First-principles data

We ran DFT (r2SCAN) on v_Ta⁰ (site 1 of 2) in rhombohedral HfTa₄VC₄ in R-3m, #166 (40 atoms/cell) and found that its mean outward displacement of first-shell atoms from the defect site is 0.039 Å and its maximum displacement of a host atom from its unrelaxed position is 0.065 Å.
We ran DFT (r2SCAN) on tetragonal BaMgCu (100) in P4/nmm, #129 (6.5 Å thick layer) and found that its workfunction is 2.74 eV.
When Ga_Nb (next to 3 S and 3 Se) in trigonal Nb₂Sn₂S₇Se in P3m1, #156 (1 out of 6) is calculated with r2SCAN+D3(BJ), the substitution energy E_sub is 1.92 eV.
We ran PET-OMat-S (machine-learned potential) on monoclinic Sc₆GeSe₂S₃ in C2/m, #12 and found that its formation energy is -1.63 eV/atom.